Simulation summary

crystal & system & theory & remark & result \\
\hline
a 2-atom Au cluster on bare GaN(10-10) & lowest form found, unreacted with the surface & HSE06+D3(BJ)//r²SCAN+rVV10 & the same calculation in r2SCAN+rVV10 missed its lab check & energy released per atom when isolated adatoms aggregate into the cluster (positive if exothermic) 0.64 eV; single-atom removal energy, referenced to an isolated adatom on the surface 1.27 eV; mean adsorption energy per atom relative to free atoms (positive = exothermic) 2.64 eV \\
a 6-atom Ni cluster on graphene & lowest form found, unreacted with the surface & DFT-PBEsol & the same calculation in r2SCAN+rVV10 missed its lab check & energy released per atom when isolated adatoms aggregate into the cluster (positive if exothermic) 1.19 eV; single-atom removal energy, referenced to an isolated adatom on the surface 1.53 eV; energy per atom above the bulk-metal reference 2.18 eV; mean adsorption energy per atom relative to free atoms (positive = exothermic) 3.28 eV; reaction energy for dissociation into adsorbed fragments of 4 and 2 atoms 2.56 eV; reaction energy for dissociation into adsorbed fragments of 3 and 3 atoms 2.81 eV \\
3-atom Ta cluster on clean Ge(100), p(2×2) asymmetric-dimer reconstruction & lowest form found, including any reaction with the surface & rev-vdW-DF2 & the same calculation in r2SCAN+rVV10 missed its lab check; may include a change of the surface itself; an atom lies within the surface; it reacts with the surface, and a lower structure may well be missing & energy released per atom when isolated adatoms aggregate into the cluster (positive if exothermic) 0.81 eV; energy per atom above the bulk-metal reference 0.82 eV; mean adsorption energy per atom relative to free atoms (positive = exothermic) 7.43 eV \\
cluster of 2 Ta atoms on Co(0001) & lowest form found, unreacted with the surface & RPBE & the same calculation in r2SCAN+rVV10 missed its lab check & energy released per atom when isolated adatoms aggregate into the cluster (positive if exothermic) 0.00 eV; single-atom removal energy, referenced to an isolated adatom on the surface 0.00 eV; energy per atom above the bulk-metal reference 1.47 eV; mean adsorption energy per atom relative to free atoms (positive = exothermic) 6.01 eV \\
copper cluster (n = 3) on a bare TiC(100) substrate & lowest form found, unreacted with the surface & r²SCAN+rVV10 & this method missed its lab check & energy released per atom when isolated adatoms aggregate into the cluster (positive if exothermic) 0.60 eV; single-atom removal energy, referenced to an isolated adatom on the surface 1.04 eV; energy per atom above the bulk-metal reference 0.92 eV; mean adsorption energy per atom relative to free atoms (positive = exothermic) 3.22 eV \\
adsorbed Ti cluster of size n = 4 on Ti(0001) & lowest form found, unreacted with the surface & r²SCAN+rVV10 & this method missed its lab check; the slab's magnetism may be an artefact; a cluster changed between flat and heaped in this method & energy released per atom when isolated adatoms aggregate into the cluster (positive if exothermic) 0.11 eV; single-atom removal energy, referenced to an isolated adatom on the surface 0.18 eV; energy per atom above the bulk-metal reference 0.57 eV; mean adsorption energy per atom relative to free atoms (positive = exothermic) 4.31 eV; reaction energy for dissociation into adsorbed fragments of 2 and 2 atoms 0.42 eV \\
a 3-atom Ag cluster on Si(100)-(2×1), with one H on each dimer atom & lowest form found, unreacted with the surface & rev-vdW-DF2 & the same calculation in r2SCAN+rVV10 missed its lab check & energy released per atom when isolated adatoms aggregate into the cluster (positive if exothermic) 0.42 eV; single-atom removal energy, referenced to an isolated adatom on the surface 0.45 eV; energy per atom above the bulk-metal reference 1.35 eV; mean adsorption energy per atom relative to free atoms (positive = exothermic) 1.42 eV \\
a 4-atom Bi cluster on Ru(0001) & lowest form found, unreacted with the surface & DFT-PBEsol & the same calculation in r2SCAN+rVV10 missed its lab check; a larger cell may hold a lower, longer shape & energy released per atom when isolated adatoms aggregate into the cluster (positive if exothermic) 0.06 eV; single-atom removal energy, referenced to an isolated adatom on the surface 0.02 eV; mean adsorption energy per atom relative to free atoms (positive = exothermic) 4.63 eV; reaction energy for dissociation into adsorbed fragments of 2 and 2 atoms 0.02 eV \\
a 4-atom Rh cluster on bare TaC(100) & lowest form found, unreacted with the surface & RPBE & the same calculation in r2SCAN+rVV10 missed its lab check & energy released per atom when isolated adatoms aggregate into the cluster (positive if exothermic) 0.33 eV; single-atom removal energy, referenced to an isolated adatom on the surface 0.39 eV; energy per atom above the bulk-metal reference 0.42 eV; mean adsorption energy per atom relative to free atoms (positive = exothermic) 4.57 eV; reaction energy for dissociation into adsorbed fragments of 2 and 2 atoms 0.43 eV \\
cluster of 6 Co atoms on Ta(110) & lowest form found, unreacted with the surface & r²SCAN+rVV10 & this method missed its lab check; its magnetic state differs between methods & energy released per atom when isolated adatoms aggregate into the cluster (positive if exothermic) 0.08 eV; single-atom removal energy, referenced to an isolated adatom on the surface 0.21 eV; mean adsorption energy per atom relative to free atoms (positive = exothermic) 4.74 eV; reaction energy for dissociation into adsorbed fragments of 4 and 2 atoms 0.37 eV; reaction energy for dissociation into adsorbed fragments of 3 and 3 atoms 0.41 eV \\
a 3-atom In cluster on Mo(110) & lowest form found, unreacted with the surface & DFT-PBEsol & the same calculation in r2SCAN+rVV10 missed its lab check & energy released per atom when isolated adatoms aggregate into the cluster (positive if exothermic) 0.17 eV; single-atom removal energy, referenced to an isolated adatom on the surface 0.25 eV; mean adsorption energy per atom relative to free atoms (positive = exothermic) 3.51 eV \\
a 4-atom Ag cluster on TiN(111), with a full layer of F in the places of the next N & lowest form found, unreacted with the surface & RPBE & the same calculation in r2SCAN+rVV10 missed its lab check; a larger cell may hold a lower, longer shape; a cluster changed between flat and heaped in this method; an idealized termination; the flat form isn't level & energy released per atom when isolated adatoms aggregate into the cluster (positive if exothermic) 0.98 eV; single-atom removal energy, referenced to an isolated adatom on the surface 1.53 eV; energy per atom above the bulk-metal reference 1.02 eV; mean adsorption energy per atom relative to free atoms (positive = exothermic) 0.99 eV; reaction energy for dissociation into adsorbed fragments of 2 and 2 atoms 0.79 eV \\
molybdenum cluster (n = 4) on a bare AlN(10$\bar{1}$0) substrate & lowest form found, unreacted with the surface & rev-vdW-DF2 & the same calculation in r2SCAN+rVV10 missed its lab check; the flat form isn't level & energy released per atom when isolated adatoms aggregate into the cluster (positive if exothermic) 1.80 eV; single-atom removal energy, referenced to an isolated adatom on the surface 2.23 eV; energy per atom above the bulk-metal reference 2.20 eV; mean adsorption energy per atom relative to free atoms (positive = exothermic) 4.56 eV; reaction energy for dissociation into adsorbed fragments of 2 and 2 atoms 1.49 eV \\
a 6-atom Pt cluster on Ag(111) & lowest form found, unreacted with the surface & r²SCAN+rVV10 & this method missed its lab check & energy released per atom when isolated adatoms aggregate into the cluster (positive if exothermic) 0.99 eV; energy per atom above the bulk-metal reference 1.07 eV; mean adsorption energy per atom relative to free atoms (positive = exothermic) 5.04 eV; reaction energy for dissociation into adsorbed fragments of 3 and 3 atoms 2.37 eV \\
2-atom Cu cluster on bare C54-TiSi2(001) & lowest form found, including any reaction with the surface & RPBE & the same calculation in r2SCAN+rVV10 missed its lab check; may include a change of the surface itself; it reacts with the surface, and a lower structure may well be missing; the thin slab distorts; the surface is metastable, as it has a lower form & energy released per atom when isolated adatoms aggregate into the cluster (positive if exothermic) -0.25 eV \\
a 5-atom Ag cluster on Cu(100) & lowest form found, unreacted with the surface & DFT-PBEsol & the same calculation in r2SCAN+rVV10 missed its lab check; a larger cell may hold a lower, longer shape & energy released per atom when isolated adatoms aggregate into the cluster (positive if exothermic) 0.21 eV; single-atom removal energy, referenced to an isolated adatom on the surface 0.23 eV; energy per atom above the bulk-metal reference 0.11 eV; mean adsorption energy per atom relative to free atoms (positive = exothermic) 2.98 eV; reaction energy for dissociation into adsorbed fragments of 3 and 2 atoms 0.31 eV \\
Pd6 cluster adsorbed on monolayer MoS$_2$ & lowest form found, unreacted with the surface & HSE06+D3(BJ)//r²SCAN+rVV10 & the same calculation in r2SCAN+rVV10 missed its lab check & energy released per atom when isolated adatoms aggregate into the cluster (positive if exothermic) 0.23 eV; mean adsorption energy per atom relative to free atoms (positive = exothermic) 2.50 eV; reaction energy for dissociation into adsorbed fragments of 4 and 2 atoms 0.53 eV \\
6-atom Pt cluster on hydroxylated α-Al$_2$O$_3$(0001), with 15.3 bridging OH per nm² & lowest form found, unreacted with the surface & rev-vdW-DF2 & the same calculation in r2SCAN+rVV10 missed its lab check & energy released per atom when isolated adatoms aggregate into the cluster (positive if exothermic) 1.84 eV; single-atom removal energy, referenced to an isolated adatom on the surface 2.69 eV; energy per atom above the bulk-metal reference 2.03 eV; reaction energy for dissociation into adsorbed fragments of 4 and 2 atoms 3.63 eV; reaction energy for dissociation into adsorbed fragments of 3 and 3 atoms 3.60 eV \\
palladium cluster (n = 2) on a bare monoclinic-phase HfO$_2$($\bar{1}$11) substrate & lowest form found, unreacted with the surface & rev-vdW-DF2 & the same calculation in r2SCAN+rVV10 missed its lab check & energy released per atom when isolated adatoms aggregate into the cluster (positive if exothermic) 0.14 eV; single-atom removal energy, referenced to an isolated adatom on the surface 0.29 eV; energy per atom above the bulk-metal reference 1.83 eV; mean adsorption energy per atom relative to free atoms (positive = exothermic) 2.20 eV \\
copper cluster (n = 5) on a bare RuAl(110) substrate & lowest form found, unreacted with the surface & RPBE & the same calculation in r2SCAN+rVV10 missed its lab check & energy released per atom when isolated adatoms aggregate into the cluster (positive if exothermic) 0.24 eV; single-atom removal energy, referenced to an isolated adatom on the surface 0.40 eV; energy per atom above the bulk-metal reference 0.12 eV; mean adsorption energy per atom relative to free atoms (positive = exothermic) 2.92 eV; reaction energy for dissociation into adsorbed fragments of 3 and 2 atoms 0.53 eV \\
6-atom W cluster on bare WC(0001), ending in W & lowest form found, unreacted with the surface & r²SCAN+rVV10 & this method missed its lab check; a larger cell may hold a lower, longer shape & energy released per atom when isolated adatoms aggregate into the cluster (positive if exothermic) 0.75 eV; single-atom removal energy, referenced to an isolated adatom on the surface 1.14 eV; energy per atom above the bulk-metal reference 1.47 eV; mean adsorption energy per atom relative to free atoms (positive = exothermic) 6.88 eV; reaction energy for dissociation into adsorbed fragments of 4 and 2 atoms 1.27 eV; reaction energy for dissociation into adsorbed fragments of 3 and 3 atoms 2.20 eV \\
cluster of 6 Mg atoms on the clean (100) surface of distorted cubic TaN & lowest form found, unreacted with the surface & DFT-PBEsol & the same calculation in r2SCAN+rVV10 missed its lab check; a larger cell may hold a lower, longer shape; a soft, vacancy-free slab, unlike the real crystal & energy released per atom when isolated adatoms aggregate into the cluster (positive if exothermic) 0.52 eV; single-atom removal energy, referenced to an isolated adatom on the surface 0.94 eV; energy per atom above the bulk-metal reference -0.04 eV; mean adsorption energy per atom relative to free atoms (positive = exothermic) 1.76 eV; reaction energy for dissociation into adsorbed fragments of 4 and 2 atoms 0.96 eV; reaction energy for dissociation into adsorbed fragments of 3 and 3 atoms 0.79 eV \\
Au_n cluster (n = 3) on a 4H-SiC(0001) slab with all top Si atoms singly H-terminated & lowest form found, including any reaction with the surface & r²SCAN+rVV10 & this method missed its lab check; it reacts with the surface, and a lower structure may well be missing & energy released per atom when isolated adatoms aggregate into the cluster (positive if exothermic) 1.01 eV; energy per atom above the bulk-metal reference 1.53 eV; mean adsorption energy per atom relative to free atoms (positive = exothermic) 2.29 eV \\
Al3 cluster adsorbed on monolayer WS$_2$ & lowest form found, unreacted with the surface & r²SCAN+rVV10 & this method missed its lab check & energy released per atom when isolated adatoms aggregate into the cluster (positive if exothermic) 0.68 eV; single-atom removal energy, referenced to an isolated adatom on the surface 1.31 eV; energy per atom above the bulk-metal reference 1.96 eV; mean adsorption energy per atom relative to free atoms (positive = exothermic) 1.78 eV \\